## bare Cu(111) surface, reaction imidazole → C3H3N2* + H* (by C-H scission), 0.88 nm² cell, gas at 10 Pa
transition-state theory on r2SCAN+rVV10 results
remark: this method missed its lab check on sticking probabilities
Arrhenius activation energy Ea with the adsorbed state as initial state, T = 250 °C: 0.90 eV
log10 of the forward prefactor in s⁻¹ at 250 °C, with the adsorbed state as the initial state: 12.5
log10 of the first-order rate constant for reaction of the adsorbed species, in s⁻¹, at 250 °C: 3.8
log10 of the backward rate constant (s⁻¹) at 250 °C: 3.3
log10 of the fraction of impinging molecules that react at 250 °C: -3.9

## Ru(0001), with a full layer of H in fcc hollows, reaction H2 → H* + H*, 1.01 nm² cell, gas at 10 Pa
transition-state theory on rev-vdW-DF2//r2SCAN+rVV10 results
remark: r2SCAN+rVV10 missed its lab check on barriers
Arrhenius activation energy Ea with the adsorbed state as initial state, T = 250 °C: 0.77 eV
log10 of the first-order rate constant for reaction of the adsorbed species, in s⁻¹, at 250 °C: 1.7
log10 of the fraction of impinging molecules that react at 250 °C: -10.1

## bare W(110) surface, reaction NMe3 → C3H8N* + H* (by C-H scission; NMe3 = trimethylamine), 1.13 nm² cell, gas at 10 Pa
transition-state theory on rev-vdW-DF2//r2SCAN+rVV10 results
remark: this method missed its lab check on sticking probabilities
Arrhenius activation energy Ea with the adsorbed state as initial state, T = 250 °C: 0.42 eV
log10 of the first-order rate constant for reaction of the adsorbed species, in s⁻¹, at 250 °C: 8.4
log10 of the backward rate constant (s⁻¹) at 250 °C: -0.3
log10 of the fraction of impinging molecules that react at 250 °C: 0.0

## amorphous SiO2 with 4.1 OH per nm², reaction O-H* + MoO2Cl2 → O-MoO2Cl* + HCl at a full inhibitor layer of acetic acid (bound by AcOH + OH* → C2H3O2* + H2O; 3.4 per nm²), 1.45 nm² cell, gas at 10 Pa
transition-state theory on rev-vdW-DF2//r2SCAN+rVV10 results
remark: not checked against measurements; one patch of a glass that a learned potential made; the slab has a lower form; with estimated vibrations
Arrhenius activation energy Ea with the adsorbed state as initial state, T = 400 °C: 1.40 eV
log10 of the first-order rate constant for reaction of the adsorbed species, in s⁻¹, at 400 °C: 2.7
log10 of the backward rate constant (s⁻¹) at 400 °C: 8.0
log10 of the fraction of impinging molecules that react at 400 °C: -10.7

## amorphous HfO2 with 6.7 OH per nm², reaction [C5H7O2]* + HfCp2Me2 → Me* + [C5H7O2]Hf(C5H5)2Me* (HfCp2Me2 = bis(cyclopentadienyl)dimethylhafnium) at a full inhibitor layer of acetylacetone (enol) (bound by Hacac + OH* → C5H7O2* + H2O; 3.3 per nm²), less one molecule per cell,, 1.19 nm² cell, gas at 10 Pa
transition-state theory on r2SCAN+rVV10 results
remark: not checked against measurements; an unconfirmed saddle; one patch of a glass that a learned potential made; with estimated vibrations
Arrhenius activation energy Ea with the adsorbed state as initial state, T = 250 °C: 1.44 eV
log10 of the forward prefactor in s⁻¹ at 250 °C, with the adsorbed state as the initial state: 11.3
log10 of the first-order rate constant for reaction of the adsorbed species, in s⁻¹, at 250 °C: -2.6
log10 of forward reaction events per site per second at 250 °C, disregarding the reverse reaction: -11.4

## a-Al2O3 with a surface OH coverage of 7.2 per nm², reaction O-H* + MoO2Cl2 → O-MoO2Cl* + HCl at a full inhibitor layer of dichlorodimethylsilane (bound by SiMe2Cl2 + H* → SiC2H6Cl* + HCl; 3.6 per nm²), less one molecule per cell,, 1.11 nm² cell, gas at 10 Pa
transition-state theory on HSE06-D3(BJ)//r2SCAN+rVV10 results
remark: not checked against measurements; one patch of a glass that a learned potential made; the slab has a lower form; with estimated vibrations
Arrhenius activation energy Ea with the adsorbed state as initial state, T = 400 °C: 1.30 eV
log10 of the first-order rate constant for reaction of the adsorbed species, in s⁻¹, at 400 °C: 1.7
log10 of the backward rate constant (s⁻¹) at 400 °C: 10.6
log10 of the fraction of impinging molecules that react at 400 °C: -9.6

## a-InGaZnO4 with a surface OH coverage of 6.9 per nm², reaction O-H* + Hf(NMe2)4 → O-Hf(NMe2)3* + HNMe2 (Hf(NMe2)4 = tetrakis(dimethylamido)hafnium) at a full inhibitor layer of aniline (bound by aniline + OH* → C6H6N* + H2O; 4.3 per nm²), less one molecule per cell,, 1.16 nm² cell, gas at 10 Pa
transition-state theory on r2SCAN+rVV10 results
remark: not checked against measurements; one patch of a glass that a learned potential made; the slab has a lower form; with estimated vibrations
Arrhenius activation energy Ea with the adsorbed state as initial state, T = 250 °C: 0.87 eV
log10 of the forward prefactor in s⁻¹ at 250 °C, with the adsorbed state as the initial state: 8.9
log10 of the first-order rate constant for reaction of the adsorbed species, in s⁻¹, at 250 °C: 0.6
log10 of the backward rate constant (s⁻¹) at 250 °C: 7.2
log10 of the fraction of impinging molecules that react at 250 °C: -10.8

## amorphous Si3N4 film surface with NH2 and NH site densities of 4.3 and 4.3 nm⁻², respectively, reaction CH3O3S* + H2O → MeSO3H + OH* at a full inhibitor layer of methanesulfonic acid (bound by MeSO3H + NH2* → CH3SO3* + NH3; 3.4 per nm²), 1.16 nm² cell, gas at 10 Pa
transition-state theory on optB88-vdW//r2SCAN+rVV10 results
remark: r2SCAN+rVV10 missed its lab check on layers' densities and losses; its edge-sharing tetrahedra may be unusually reactive; one patch of a glass that a learned potential made; the slab has a lower form
Arrhenius activation energy Ea with the adsorbed state as initial state, T = 250 °C: 1.70 eV
log10 of the first-order rate constant for reaction of the adsorbed species, in s⁻¹, at 250 °C: -4.7
log10 of the backward rate constant (s⁻¹) at 250 °C: -3.4
Arrhenius activation energy for desorption of the gaseous product at 250 °C: 1.27 eV
log10(k_des/s⁻¹) of the gaseous product at 250 °C: 6.0
log10 of the fraction of impinging molecules that react at 250 °C: -15.4

## bare TiN(100), reaction [C4H9S]* + WF6 → F* + [C4H9S]WF5 at a full inhibitor layer of butanethiol (bound by BuSH → C4H9S* + ½ H2; 5.6 per nm²), 1.78 nm² cell, gas at 10 Pa
transition-state theory on rev-vdW-DF2//r2SCAN+rVV10 results
remark: not checked against measurements; from a constrained structure, not a true saddle; its electronic state is in doubt; the constraint may raise the top; the reference layer relaxed to a lower form; the top may be a constrained point on the way into the layer; with estimated vibrations
Arrhenius activation energy Ea with the adsorbed state as initial state, T = 400 °C: 1.99 eV
log10 of the first-order rate constant for reaction of the adsorbed species, in s⁻¹, at 400 °C: -4.0

## bare Pt(111) surface, reaction Mo(PhEt)2 → C16H19Mo* + H* (by C-H scission; Mo(PhEt)2 = bis(ethylbenzene)molybdenum), 1.07 nm² cell, gas at 10 Pa
transition-state theory on r2SCAN+rVV10 results
remark: this method missed its lab check on sticking probabilities; crowded by its periodic images; the adsorbed molecule has a nearly broken bond; with estimated vibrations
Arrhenius activation energy Ea with the adsorbed state as initial state, T = 250 °C: 1.25 eV
log10 of the forward prefactor in s⁻¹ at 250 °C, with the adsorbed state as the initial state: 15.4
log10 of the first-order rate constant for reaction of the adsorbed species, in s⁻¹, at 250 °C: 3.4

## bare Mo(110) surface, reaction MoOF4 → MoOF3* + F* at a full inhibitor layer of bis(dimethylamino)dimethylsilane (bound by SiMe2(NMe2)2 → SiC6H17N2* + ½ H2; 2.0 per nm²), 1.54 nm² cell, gas at 10 Pa
transition-state theory on rev-vdW-DF2//r2SCAN+rVV10 results
remark: not checked against measurements; its electronic state is in doubt; the inhibitors move aside, over an unknown barrier; with estimated vibrations
Arrhenius activation energy Ea with the adsorbed state as initial state, T = 400 °C: 0.32 eV
log10 of the first-order rate constant for reaction of the adsorbed species, in s⁻¹, at 400 °C: 10.9
log10 of the backward rate constant (s⁻¹) at 400 °C: 9.5
log10 of forward reaction events per site per second at 400 °C, disregarding the reverse reaction: 4.2

## Si(100)-(2×1) with two H per dimer, one on each dimer atom, reaction Si-H* + Hf(NEtMe)4 → Si-Hf(NEtMe)3* + HNEtMe (Hf(NEtMe)4 = tetrakis(ethylmethylamido)hafnium), 1.18 nm² cell, gas at 10 Pa
transition-state theory on ωB97M-V//r2SCAN+rVV10 results
remark: r2SCAN+rVV10 missed its lab check on sticking probabilities; crowded by its periodic images
Arrhenius activation energy Ea with the adsorbed state as initial state, T = 250 °C: 0.86 eV
log10 of the first-order rate constant for reaction of the adsorbed species, in s⁻¹, at 250 °C: 4.5
log10 of the backward rate constant (s⁻¹) at 250 °C: 11.2
log10 of the fraction of impinging molecules that react at 250 °C: -6.4

## a-TiO2 with a surface OH coverage of 4.1 per nm², reaction OH* + Hacac → acac* + H2O (Hacac = acetylacetone (enol)), 1.46 nm² cell, gas at 10 Pa
transition-state theory on HSE06-D3(BJ)//r2SCAN+rVV10 results
remark: r2SCAN+rVV10 missed its lab check on sticking probabilities; one patch of a glass that a learned potential made; with estimated vibrations
Arrhenius activation energy Ea with the adsorbed state as initial state, T = 250 °C: 0.05 eV
log10 of the first-order rate constant for reaction of the adsorbed species, in s⁻¹, at 250 °C: 12.4
log10 of the backward rate constant (s⁻¹) at 250 °C: 12.1
log10 of the fraction of impinging molecules that react at 250 °C: -1.7

## clean C54-TiSi2(001) surface, reaction RuCpEt(CO)2 → C9H9O2Ru* + H* (by C-H scission; RuCpEt(CO)2 = dicarbonyl(cyclopentadienyl)(ethyl)ruthenium), 1.57 nm² cell, gas at 10 Pa
transition-state theory on optB88-vdW//r2SCAN+rVV10 results
remark: r2SCAN+rVV10 missed its lab check on sticking probabilities; includes a rearrangement of the surface; the adsorbed molecule has a nearly broken bond; the slab has a lower form; with estimated vibrations
Arrhenius activation energy Ea with the adsorbed state as initial state, T = 250 °C: 0.69 eV
log10 of the first-order rate constant for reaction of the adsorbed species, in s⁻¹, at 250 °C: 6.1